Simulation summary

Ru (elemental ruthenium) [No. 194], migration of a substitutional Pt impurity atom into a neighboring V_Ru, 2.7 Å jump with fractional vector 1, 1, 0
functional: PBEsol
remark: not checked against measurements
energy barrier E<sub>b</sub>: 2.31 eV